Calculated properties

monoclinic C$_{18}$H$_{12}$N$_6$O$_4$Zn in No. 5 by r2SCAN+rVV10 -> effective mass of electrons 8.50 mₑ